harmonic transition-state theory on optB88-vdW//rev-vdW-DF2 predicts that *MoOF$_{4}$ → *MoOF$_{3}$ + *F on Mo(110) predosed with oxygen to 10.7 atoms nm⁻² (in-plane cell area 1.12 nm²) (remark: the same calculation in rev-vdW-DF2 missed its lab check on clean surfaces' barriers; the layer rearranges into a higher form than its reference, and a lower one may exist; the layer has a lower arrangement that the search missed) has a log10 of the reverse reaction rate per site in s⁻¹ at unit coverages and 300 °C of 3.1.